DFT results

According to LDA, Pd₇Li in Fm-3m, no. 225 (remark: doubtful) has an average DOS within approximately ±0.2 eV of the Fermi level of 1.321 states/eV per atom.

At the PET-MAD-S 1.6+D3(BJ) (machine-learned potential) level, CuAu-I ordered GaInAs₂ in P-4m2, no. 115 shows an atomic volume of 25.2 Å^3/atom.

At the PET-OMat-S (machine-learned potential) level, Co₃PtSiS₂ in R-3m, no. 166 (external pressure of 5 GPa) shows an atomic volume of 12.9 Å^3/atom.

According to MACE-MPA-0 (machine-learned potential), Al₅Zn₂ in C2/m, no. 12 ((001) biaxial strain, ε = -1.5%) has an atomic volume of 16.0 Å^3/atom.

At the HSE06@PBE level, AlTaO4 in C2/m (-3% biaxial strain in the (001) plane, other dimensions held) shows a calculated Eg^dir of 6.431 eV.

According to HSEsol, Cd4Hg2SeS5 in P3m1 (+1.5% biaxial strain in the (11-20) plane) (remark: doubtful: it includes the strain energy of another functional's geometry) has a total energy per atom referenced to zero strain of 4.409 meV/atom.

According to GW (G0W0@PBE), B1 strontium selenide has a calculated Eg^dir of 4.104 eV. In the lab, SrSe (Fm-3m) shows a smallest direct gap of 4.47 eV (NaCl type, single crystal, 2 K, direct gap at X point).

At the r2SCAN level, NbN (niobium mononitride) in Fm-3m, no. 225 (remark: without LO-TO splitting) shows a top zone-centre optical mode of 354 cm^-1.